- alpha-Al2O3 [R-3c], Ge on Al's site next to Ge on Al's site, charge +1, spin 1/2, about C3 symmetry, nucleus: O with 4 Al at 1.85 to 1.98 Å, 4.14 Å from the atom with the most spin, mean of 3 alike: r2SCAN on HSE06 geometries (remark: this charge is never the stable one) ¹⁷O nuclear quadrupole coupling e²Qq/h 2.12 MHz, Voronoi spin population of the atom 0.005 electrons
- HfO2 [Pca21, no. 29], (Si_{Hf}–F_{O}) defect complex, charge 0, spin 1/2, on the O site with 3 Hf at a mean 2.10 Å, about C1 symmetry, nucleus: O with 1 Si at 1.69 Å and 2 Hf at 2.17 to 2.34 Å, 1.69 Å from the atom with the most spin: r2SCAN on HSE06 geometries (remark: this charge is never the stable one; the electron may be partly the host's own) ¹⁷O nuclear quadrupole coupling e²Qq/h -3.75 MHz, Voronoi spin population of the atom 0.069 electrons